CdTe/In0.9375Al0.0625Sb on InSb(110) by HSE06 + SOC (remark: this method failed a lab check: barrier for electrons) => conduction band discontinuity ΔEc (positive if higher in In0.9375Al0.0625Sb) -0.419 eV
crystalline W3Ca/a-Al2O3 interface, with 4.5 O/nm² at the interface by r²SCAN (remark: a learned potential made the glass) => work function of the separated electrode 3.220 eV, unrelaxed work of adhesion 3.207 J/m²
CeO2(110)/Bi(0001) interface by r²SCAN+rVV10 => equilibrium interfacial distance d0 2.44 angstrom
ZrRh3(110) (Pm-3m) grown on LaAlO3(110) (Pm-3m) by r²SCAN+rVV10 (remark: this method failed a lab check: work of separation) => interfacial work of separation 2.16 J/m²
P6/mmm SrAg5(10-10) on I-42d ZnSnAs2(101) by r²SCAN+rVV10 => minimum atom–atom distance between film and substrate 2.61 angstrom, interface dipole -1.49 eV
R-3m Ti5Al2C3(0001) on Fd-3m MgRh2O4(111) by r²SCAN+rVV10 => minimum atom–atom distance between film and substrate 1.94 angstrom, interface dipole 2.54 eV
Cd0.875Zn0.125Se/Mg0.5Hg0.5Se heterostructure, (001) orientation, at the in-plane lattice constant of GaSb by HSE06 + SOC => conduction band discontinuity ΔEc (positive if higher in Mg0.5Hg0.5Se) -0.114 eV, valence band discontinuity ΔEv (positive if higher in Cd0.875Zn0.125Se) 0.057 eV, calculated band gap of Cd0.875Zn0.125Se 1.415 eV, calculated band gap of Mg0.5Hg0.5Se 1.359 eV
Zr2Si on Si(110), with segregated Se by r²SCAN with HSE06 band edges (remark: this method failed its lab check) => n-type SBH 0.31 eV, p-type SBH 0.81 eV
hydrogen at an interfacial interstitial position in the Er3Si5(0001)/Si(111) contact, at a coverage of 1.3 × 10¹⁴ atoms cm⁻² by r²SCAN (remark: an idealized interface; this method failed its lab check) => energy difference, interstitial in the Si interior minus principal interface site 2.54 eV, interstitial site energy at the interface, referenced to the main interface site 0.00 eV, relative energy of an interstitial in the bulk of Er3Si5 (main interface site as zero) 0.64 eV
V5Si3(100) (I4/mcm) grown on MgF2(100) (P42/mnm) by r²SCAN+rVV10 (remark: this method failed a lab check: work of separation) => interfacial work of separation 0.97 J/m²
Si/Si0.46875Ge0.53125 on Si0.46875Ge0.53125(001) by HSE06 + SOC => conduction band discontinuity ΔEc (positive if higher in Si0.46875Ge0.53125) 0.470 eV, valence band discontinuity ΔEv (positive if higher in Si) -0.277 eV, calculated band gap of Si 0.772 eV, calculated band gap of Si0.46875Ge0.53125 0.964 eV
Pm-3m RuAl(110) on Cmc21 Y3GaO6(110) by r²SCAN+rVV10 with HSE06 band edges (remark: this method failed a lab check: a barrier's change between two metals on one substrate) => n-type SBH 2.08 eV, p-type SBH 3.35 eV
YSe(100) (Fm-3m) grown on SnO(001) (P4/nmm) by r²SCAN+rVV10 (remark: this method failed a lab check: work of separation) => interfacial work of separation 0.59 J/m²
PtCoO2(01−12)/Na(110) interface by r²SCAN+rVV10 => equilibrium interfacial distance d0 1.67 angstrom
crystalline W3TiN4 on amorphous Al2O3 with 4.5 O/nm² between them by r²SCAN (remark: a learned potential made the glass) => work function of the separated electrode 5.646 eV
Pd/Ga2AsSb(001) interface by r²SCAN with HSE06 band edges (remark: this method failed a lab check: a barrier's change between two contacts on one III–V crystal; this method failed a lab check: a barrier's change between two nitrides or other such compounds on Si or Ge) => n-type SBH 0.22 eV, p-type SBH 0.19 eV